First-principles data

[PBEsol] (101) surface of α-cristobalite SiO₂ with 4.9 Q³ silanols/nm², band of the symmetric N-C stretch of CH3 bonded to N (3 modes per cell) at the reacting site before the step O-Mo(NMe2)3* → O-MoH(NMe2)2* + MeN=CH2 (earlier: Mo(NMe2)4 binds at O-H and loses NMe2 as HNMe2), 1.6 nm² cell (remark: not checked against measurements): infrared band strength per cell for out-of-plane polarisation = 37 km/mol
[PBEsol] a-InGaZnO₄ surface at a coverage of 6.9 OH/nm², band of the O-H stretch of hydrogen-bonded OH bonded to In and Zn (one mode per cell) at the reacting site before the step O-H* + AlMe3 → O-AlMe2* + CH4, 1.2 nm² cell (remark: not checked against measurements; one small patch, and a learned potential made the glass; rough, from few k-points): IR band intensity per simulation cell (sum over both field directions parallel to the surface) = 580 km/mol
[PBEsol] bare Si(001)-2×1, band of the bend of SiH bonded to Ge and two Si (2 modes per cell) at the reacting site after the step Ge2H6(g) → Ge2H5* + H* (at the two atoms of one dimer (bare Si and bare Ge)), 2.4 nm² cell (remark: not checked against measurements; the product may have lower forms): infrared band strength per cell for out-of-plane polarisation = 0.1 km/mol
[PBEsol] β-Si₃N₄(10-10) covered with NH₂ (4.5 nm⁻²) and NH (4.5 nm⁻²), band of the C-H stretch of CH3 bonded to N (the higher in wavenumber of 2 such; one mode per cell) at the reacting site after the step N-H* + Hf(NMe2)4 → N-Hf(NMe2)3* + HNMe2, 1.3 nm² cell (remark: not checked against measurements; the product may have lower forms; rough, from few k-points): IR band intensity per simulation cell (sum over both field directions parallel to the surface) = 0.4 km/mol